Within DFT-HSE06, a randomly mixed alloy of BₓIn₁₋ₓP (x = 0.933) in P6₃mc, #186 is found to have a bandgap calculated with spin–orbit coupling (SOC) of 1.72 eV and a calculated bowing parameter b of the energy gap of 1.33 eV. A randomly mixed alloy of SrAgₓCu₁₋ₓSF (x = 0.233) in P4/nmm, #129 was studied in DFT-HSE06, where its bandgap calculated with spin–orbit coupling (SOC) equals 2.65 eV and its calculated bowing parameter b of the energy gap equals 0.42 eV. Within r²SCAN+rVV10, Sb(SO4)2 in P-3m1 is found to have a bandgap calculated with spin–orbit coupling (SOC) of 0.00 eV. L12 ScIr3 in Pm-3m was studied in DFT-r2SCAN, where its bandgap calculated with spin–orbit coupling (SOC) equals 0.00 eV. Sc₄SbS₃ in P6₃/mmc, #194 was studied in DFT-r2SCAN, where its bandgap calculated with spin–orbit coupling (SOC) equals 0.00 eV. A randomly mixed alloy of HfSe₀.₇₅S₂.₂₅ in P2₁/m, #11 was studied in DFT-HSE06, where its bandgap calculated with spin–orbit coupling (SOC) equals 1.77 eV, its calculated minimum direct energy gap equals 1.84 eV and its calculated bowing parameter b of the energy gap equals 0.30 eV. A randomly mixed alloy of Cu₂Zn₀.₆₆₇Mg₀.₃₃₃SiSe₄ in Pmn2₁, #31 was studied in DFT-HSE06, where its bandgap calculated with spin–orbit coupling (SOC) equals 1.76 eV and its calculated bowing parameter b of the energy gap equals 0.18 eV. Within r²SCAN+U+rVV10, LiMnI₄ in P2/m, #10 is found to have a bandgap calculated with spin–orbit coupling (SOC) of 0.00 eV.